First-principles data

C vacancy with 4 N in place of 4 Si beside it near the interface of SiO2 on the polar faces of 4H-SiC, d = 3.8 Å into 4H-SiC, interface 1: SiO₂/Si-face 4H-SiC(0001) | HISS (remark: one site in one model; includes a wider rearrangement of the stack; its rebonding leaves an atom further out short of a bond; the same calculation in HSE06 missed its lab check) | Et − Ev (+4/+3), 4H-SiC 0.20 eV